r2SCAN predicts that V8GaC4 (P63/mmc) has a net spin moment of 0.00 μB/atom.

r2SCAN predicts that Ho2NiAs2 (P63/mmc) (remark: 4f moments left out) has a net spin moment of 0.00 μB/atom.

r2SCAN+rVV10 predicts that La2C2Cl (C2/c) has a net spin moment of 0.00 μB/atom.

r2SCAN gives FeSc8V7O32 (P1) (remark: the magnetic order is undecided) a net spin moment of 0.06 μB/atom.

r2SCAN+rVV10 gives Tl2HgSnTe4 (I-42m) a net spin moment of 0.00 μB/atom.

r2SCAN+rVV10 gives Sr3Ge2B6O16 (P-1) a net spin moment of 0.00 μB/atom.

r2SCAN gives BaB2Se6 (Cmce) a net spin moment of 0.00 μB/atom.

r2SCAN predicts that Zr7Se (Fm-3m) has a net spin moment of 0.00 μB/atom.

r2SCAN gives MnFe4 (Fmmm) a net spin moment of 0.00 μB/atom.

HSE06 predicts that Na2Ti3O7-type Li2Ti3O7 has a net spin moment of 0.00 μB/atom.

HSE06 gives BaC2O4·H2O (C2/m) a net spin moment of 0.00 μB/atom.

r2SCAN+rVV10 predicts that Cu2HgGeTe3S (Cm) has a net spin moment of 0.00 μB/atom.

HSE06 gives SrLa9Sn2O18 (P-3) a net spin moment of 0.00 μB/atom.

r2SCAN+rVV10 predicts that In2SnSe4 (C2/m) has a net spin moment of 0.00 μB/atom.

r2SCAN gives LiTaN2 (R-3m) a net spin moment of 0.00 μB/atom.

r2SCAN+rVV10 gives CsCu2Ti2Te8 (Cm) a net spin moment of 0.00 μB/atom.

r2SCAN gives PbSnO3 (I4/m) a net spin moment of 0.00 μB/atom.

r2SCAN gives WRu7 (P-6m2) a net spin moment of 0.00 μB/atom.

r2SCAN predicts that Fe48ZnSn15 (Fmm2) has a net spin moment of 1.99 μB/atom.

r2SCAN predicts that CaRh2B2C (I4/mmm) has a net spin moment of 0.00 μB/atom.

r2SCAN gives Hf3Cu4Si2 (P-62m) a net spin moment of 0.00 μB/atom.

r2SCAN gives Ag16PbMg7Ge8O32 (I-4) a net spin moment of 0.00 μB/atom.

r2SCAN+rVV10 predicts that YF3 (P-3c1) has a net spin moment of 0.00 μB/atom.

r2SCAN gives LaMnAl11 (C2/m) a net spin moment of 0.00 μB/atom.